Simulation summary

When triclinic PbIn₅Sb₃Te [P1, #1] (temperature: 300, mass of: Pb, mass: 118.7) is calculated with Boltzmann equation in r²SCAN+rVV10, with Pb's mass set to 118.7, the mean phonon Γ/ω at 300 K (r2SCAN BTE, atomic mass of one species altered) is 1.78 %, the coherence fraction κC/(κP + κC) at 300 K from r2SCAN BTE calculations with one element's mass modified is 2.63 %, the four-phonon contribution to the total scattering rate of heat-carrying phonons at 300 K with one element's mass modified (BTE, r2SCAN) is 21.4 % and the phonon mean free path at 50% cumulative lattice thermal conductivity at 300 K (BTE, r2SCAN, one element's mass changed) is 130.7 nm.